Task: estimate the GGA-PBEsol result for substitutional Ar on the Al site at the 1/2⟨110⟩ 60° dislocation in aluminium (space group Fm-3m) (1/2⟨110⟩(111) slip system, dislocation line along ⟨110⟩, one defect every 8.5 Å along the dislocation).
Answer: distance from Ar to its nearest atom (in the bulk) 2.92 Å and Löwdin charge of Ar (in the bulk) 0.34 e